## N-doped ZnSe (F-43m, 6.9×10²⁰ cm⁻³, 3.12% of Se sites substituted), periodic dopants in charge state q = 0, undoped lattice parameters from r2SCAN, w/o SOC
TASK on r2SCAN geometries results
remark: not checked against measurements
VBM position above EF: 0.134 eV
height of the conduction-band minimum (CBM) above the Fermi energy: 2.759 eV

## hydroxyl-covered monoclinic HfO2(-111) with OH densities of 2.3 nm⁻² (terminal) and 2.3 nm⁻² (bridging), Cl atom (in Cl5W; bonded to W; Cl-W 2.32 Å; one of 2 alike) of reacted WCl6 (split into Cl5W (on Hf and O) and Cl (on Hf)), adsorbed at an areal density of 0.76/nm²
r2SCAN on r2SCAN+rVV10 geometries results
remark: other products may be lower
Bader charge on Cl in the ground state: -0.49 e
range of initial-state Cl 2p3/2 core-level shifts among like atoms (max − min): 0.29 eV

## one-layer-thick 2D MoS2, one impact of a neutral 5 eV O atom, incident along the normal, aimed at a point 0.1 Å from the highest Mo atom, on a line that passes 1.77 Å from S at the top and 1.80 Å from S at the top, slab at 0 K
RPBE on r2SCAN geometries results
remark: not checked against measurements; one trajectory, not a mean
irreversible energy change: relaxed slab with the O and all ejecta at rest, over the untouched slab and the free projectile: -3.12 eV

## h-boron nitride, vacancy on the B sublattice neighboring antisite N on the B sublattice, defect charge 0, Cs point symmetry, lattice constants taken from experiment
DFT (r2SCAN) results
d_min(N–N) at the defect: 1.236 angstrom
total spin moment m_spin: 1 μ_B